First-principles data

crystal, symmetry, theory, calculated band gap [eV]
Mo2Re2S7Se, P3m1, PBE, 0.00